Q: What does PBEsol on HSE06 geometries give for Cr_i in germanium (q = +1, S = 5/2, near-Td symmetry, experimental lattice parameters)?
A: The net spin on all the Cr atoms is 3.82 electrons and the net spin on all the Ge atoms is 1.18 electrons.